Calculations on one He atom in non-crystalline Sc2O3 with transition-state theory on PBE0-D3(BJ) on r2SCAN+rVV10 geometries (remark: not checked against measurements; a learned potential made the glass; uncertain by an order of magnitude or more; a real film may be far more permeable; in some cells a lower path may be missing) yield a log10 of the permeability in mol/(m s Pa) (dilute gas, 25 °C, median over 5 cells) of -42.6, a log10 of the permeability in mol/(m s Pa) (dilute gas, 200 °C, median over 5 cells) of -31.8 and a log10 of the permeability in mol/(m s Pa) (dilute gas, 400 °C, median over 5 cells) of -26.4.

With transition-state theory on r2SCAN+rVV10, we obtain for one He atom in non-crystalline GeO2 (at one cell's bottleneck, in a ring of 7 Ge and 7 O atoms, centred 1.95 Å from the nearest atom of the undisturbed glass, closest contact He to O 2.32 Å) (remark: not checked against measurements; a learned potential made the glass; uncertain by an order of magnitude or more; a real film may be far more permeable) a log10 of the permeability in mol/(m s Pa) (that cell's, dilute gas, 25 °C) of -20.8, a log10 of the permeability in mol/(m s Pa) (that cell's, dilute gas, 200 °C) of -18.0 and a log10 of the permeability in mol/(m s Pa) (that cell's, dilute gas, 400 °C) of -16.6.

Calculations on one NO molecule in SiBCN glass (H atomic fraction 8%, model stoichiometry Si28B24N54C8H10) with transition-state theory on rev-vdW-DF2 on r2SCAN+rVV10 geometries (remark: not checked against measurements; the glass is a bond-switching model; the search can miss sites where the gas takes an electron or reacts; for the intact gas, which may also react with the glass; may be too low, as a cell with no path isn't counted; uncertain by an order of magnitude or more; a real film may be far more permeable; in some cells what the saddle joins is unconfirmed, or the barrier is only a lower bound for its path, or the top is approximate, as no saddle converged) yield a log10 of the permeability in mol/(m s Pa) (dilute gas, 200 °C, median over 4 cells) of -24.7 and a log10 of the permeability in mol/(m s Pa) (dilute gas, 400 °C, median over 4 cells) of -22.0.

Calculations on one Ne atom in non-crystalline MgAl2O4 (at one cell's bottleneck, in a ring of 4 Al, 1 Mg and 5 O atoms, centred 1.38 Å from the nearest atom of the undisturbed glass, closest contact Ne to O 2.18 Å) with transition-state theory on r2SCAN+rVV10 (remark: not checked against measurements; a learned potential made the glass; bonds of the glass change; uncertain by an order of magnitude or more; a real film may be far more permeable) yield a log10 of the permeability in mol/(m s Pa) (that cell's, dilute gas, 25 °C) of -59.1, a log10 of the permeability in mol/(m s Pa) (that cell's, dilute gas, 200 °C) of -42.5 and a log10 of the permeability in mol/(m s Pa) (that cell's, dilute gas, 400 °C) of -34.1.

Calculations on one He atom in non-crystalline WO3 (diffusion bottleneck in a single cell, its center 4.13 Å from the closest atom of the guest-free glass, closest contact d(He–O) = 4.14 Å) with transition-state theory on r2SCAN+rVV10 (remark: not checked against measurements; a learned potential made the glass; its cells are open ones, with large voids; may be far too high, as there is hardly a barrier; the barrier is only a lower bound for its path; a lower path may be missing; the top is approximate, as no saddle converged; uncertain by an order of magnitude or more; a real film may be far more permeable) yield a log10 of the permeability in mol/(m s Pa) (that cell's, dilute gas, 25 °C) of -11.8, a log10 of the permeability in mol/(m s Pa) (that cell's, dilute gas, 200 °C) of -11.8 and a log10 of the permeability in mol/(m s Pa) (that cell's, dilute gas, 400 °C) of -11.8.

With transition-state theory on r2SCAN+rVV10, we obtain for one Kr atom in organosilicate glass (SiCOH) with one methyl group to each Si (modelled as Si22C22O33H66) (at one cell's bottleneck, centred 1.68 Å from the nearest atom of the undisturbed glass, closest contact Kr to H 2.78 Å) (remark: not checked against measurements; the glass is a bond-switching model; what the saddle joins is unconfirmed; the top is approximate, as no saddle converged; uncertain by an order of magnitude or more; a real film may be far more permeable) a log10 of the permeability in mol/(m s Pa) (that cell's, dilute gas, 25 °C) of -19.7, a log10 of the permeability in mol/(m s Pa) (that cell's, dilute gas, 200 °C) of -17.6 and a log10 of the permeability in mol/(m s Pa) (that cell's, dilute gas, 400 °C) of -16.5.

Calculations on one Cl2 molecule in non-crystalline TiSi2O6 (at one cell's bottleneck, in a ring of 7 Si and 7 O atoms, centred 1.69 Å from the nearest atom of the undisturbed glass, closest contact Cl to O 2.75 Å) with transition-state theory on r2SCAN+rVV10 (remark: not checked against measurements; a learned potential made the glass; for the intact gas, which may also react with the glass; uncertain by an order of magnitude or more; a real film may be far more permeable) yield a log10 of the permeability in mol/(m s Pa) (that cell's, dilute gas, 200 °C) of -34.6, a log10 of the permeability in mol/(m s Pa) (that cell's, dilute gas, 400 °C) of -29.2 and a log10 of the permeability in mol/(m s Pa) (that cell's, dilute gas, 900 °C) of -23.6.

With transition-state theory on PBE0-D3(BJ) on r2SCAN+rVV10 geometries, we obtain for one triplet O2 molecule in a-SiO_x with x = 1.5 (simulation cell: Si44O66) (remark: not checked against measurements; the glass is a bond-switching model; the search can miss sites where the gas takes an electron or reacts; uncertain by an order of magnitude or more; a real film may be far more permeable) a log10 of the permeability in mol/(m s Pa) (dilute gas, 25 °C, median over 5 cells) of -29.6, a log10 of the permeability in mol/(m s Pa) (dilute gas, 200 °C, median over 5 cells) of -24.3, a log10 of the permeability in mol/(m s Pa) (dilute gas, 400 °C, median over 5 cells) of -21.5 and a log10 of the permeability in mol/(m s Pa) (dilute gas, 900 °C, median over 5 cells) of -18.6.